Simulation summary

formula  symmetry  system  theory  remark  energy gain on moving from the preferred terrace site to the preferred step site (positive if more stable at the step) [eV]  change in step line energy upon B segregation from the terrace to the step edge [meV/Å]  log10 enrichment factor of the preferred step site over the preferred terrace site from dilute-limit Boltzmann statistics at 25 °C  log10 enrichment factor of the preferred step site over the preferred terrace site from dilute-limit Boltzmann statistics at 200 °C  log10 enrichment factor of the preferred step site over the preferred terrace site from dilute-limit Boltzmann statistics at 400 °C
copper (Cu)  No. 225  atomic boron adsorbed on the (100) surface, unreconstructed vicinal (9 -1 1) surface, steps along [011], terrace width 11.4 Å, one B atom per 7.6 Å of step length  r2SCAN+rVV10 on rescaled PBEsol geometries  this method missed its lab check; the binding is too near zero to tell its sign  0.04  -5  0.7  0.4  0.3